- c-BP, (110) facet, 9.6 Å thick layer: DFT-PBE surface energy per unit area 2.0 J m-2
- δ-Al3Ni2 in P-3m1, (0001) surface, 14.6 Å film: EAM (force field) surface energy per unit area 1.4 J m-2
- bcc Ta, (110) facet, 18.8 Å thick layer: DFT-PBEsol (remark: doubtful: it includes the strain energy of another functional's geometry) surface energy per unit area 2.6 J m-2 [measured: Ta (bcc, Im-3m): mean surface energy 2.8 J/m²]
- MgZrN2 (magnesium zirconium nitride) in R-3m, (11-20) facet, 8.0 Å thick layer: rVV10 (remark: doubtful: it includes the strain energy of another functional's geometry) surface energy per unit area 2.8 J m-2
- Ti5NbN6 (titanium niobium nitride) in C2/m, (100) facet, 9.0 Å thick layer: DFT-PBE (remark: doubtful: it includes the strain energy of another functional's geometry) surface energy per unit area 2.7 J m-2
- W3Mo2 intermetallic in Fmmm, (010) facet, 4.4 Å thick layer: EAM (force field) surface energy per unit area 2.4 J m-2
- Co2GeSi in C2/m, (100) facet, 17.3 Å thick layer: MACE-MPA-0 (machine-learned potential) surface energy per unit area 1.7 J m-2
- NaTaO3 in R3c, (11-20) surface, 11.0 Å film: rev-vdW-DF2 (remark: doubtful: it includes the strain energy of another functional's geometry) surface energy per unit area 1.3 J m-2
- rock-salt ScSb in Fm-3m, (001) surface, 14.7 Å film: RPBE (remark: doubtful: it includes the strain energy of another functional's geometry) surface energy per unit area 0.4 J m-2
- CuPt-ordered Ga2AsSb, (11-20) facet, 4.2 Å thick layer: DFT-PBEsol surface energy per unit area 0.5 J m-2
- KLaPdO3 in C2/m, (100) surface, 19.6 Å film: revPBE (remark: doubtful: it includes the strain energy of another functional's geometry) surface energy per unit area 0.4 J m-2
- ZnTe (zinc telluride) in F-43m, (110) facet, 10.9 Å thick layer: PET-MAD-S 1.6 (machine-learned potential) surface energy per unit area 0.4 J m-2 [measured: surface energy 0.56 J/m² ((110) face, fracture energy, fracture experiments)]
- face-centered cubic Rh, (110) facet, 13.4 Å thick layer: PET-OMAD-S (machine-learned potential) surface energy per unit area 2.7 J m-2
- Ca2CuO2Cl2 in I4/mmm, (100) surface, 5.7 Å film: AM05 (remark: doubtful: it includes the strain energy of another functional's geometry) surface energy per unit area 0.9 J m-2
- Si2SnGe in P4/mmm, (110) facet, 5.4 Å thick layer: DFT-PBE (remark: doubtful) surface energy per unit area 0.3 J m-2
- In2O3 (indium oxide) in Pbcn, (010) facet, 11.2 Å thick layer: DFT-PBEsol (remark: doubtful: it includes the strain energy of another functional's geometry) surface energy per unit area 1.5 J m-2
- cubic InP in F-43m, (110) facet, 4.2 Å thick layer: PBEsol+D3(BJ) (remark: doubtful: it includes the strain energy of another functional's geometry) surface energy per unit area 0.8 J m-2 [measured: surface energy 0.86 J/m² (single crystal, (110) face, indentation bend fracture)]
- tetragonal HfO2, (100) facet, 5.3 Å thick layer: CHGNet 0.3.0 (machine-learned potential) surface energy per unit area 1.4 J m-2
- rock-salt SnSe in Fm-3m, (001) facet, 12.0 Å thick layer: DFT (r2SCAN) surface energy per unit area 0.1 J m-2
- ScVSi2 (scandium vanadium silicide) in Pmn2_1, (100) facet, 3.6 Å thick layer: PET-MAD-S 1.6+D3(BJ) (machine-learned potential) surface energy per unit area 2.1 J m-2
- L12 MnZn3, (111) facet, 8.8 Å thick layer: DFT-PBE (remark: not the ground state) surface energy per unit area 1.0 J m-2
- CsSrBr3 in Pnma, (001) surface, 4.0 Å film: DFT-PBEsol surface energy per unit area 0.2 J m-2
- hexagonal Y2O2S, (11-20) facet, 7.5 Å thick layer: MACE-MPA-0 (machine-learned potential) surface energy per unit area 1.1 J m-2
- hexagonal antiperovskite Ba3NBi, (10-10) facet, 13.5 Å thick layer: AM05 (remark: doubtful: it includes the strain energy of another functional's geometry) surface energy per unit area 0.5 J m-2
- Ga2AlSb3 (gallium aluminum antimonide) in C222_1, (110) facet, 5.8 Å thick layer: DFT-PBEsol surface energy per unit area 0.7 J m-2
- In4AlP2As3 in I-4m2, (100) facet, 8.4 Å thick layer: DFT-PBEsol surface energy per unit area 0.6 J m-2
- NaAlSi (sodium aluminum silicide) in P4/nmm, (100) facet, 8.1 Å thick layer: RPBE+D3 (remark: doubtful: it includes the strain energy of another functional's geometry) surface energy per unit area 0.8 J m-2
- HgS (mercury sulfide) in P6_3mc, (10-10) facet, 3.6 Å thick layer: DFT (LDA) (remark: doubtful: it includes the strain energy of another functional's geometry) surface energy per unit area 0.4 J m-2
- Al6P2As3Sb in Cm, (010) surface, 18.2 Å film: SCAN (remark: doubtful: it includes the strain energy of another functional's geometry) surface energy per unit area 0.8 J m-2
- SrSnS3 in Pnma, (010) surface, 5.8 Å film: DFT-PBEsol surface energy per unit area 0.5 J m-2
- rock-salt TiC, (110) facet, 19.9 Å thick layer: DFT-PBEsol (remark: doubtful: it includes the strain energy of another functional's geometry) surface energy per unit area 3.9 J m-2 [measured: TiC (Fm-3m): mean surface energy 1.19 J/m² (polycrystal)]
- GeSc2Se2Te2 in Imm2, (100) facet, 5.7 Å thick layer: PET-OMAD-S (machine-learned potential) surface energy per unit area 0.2 J m-2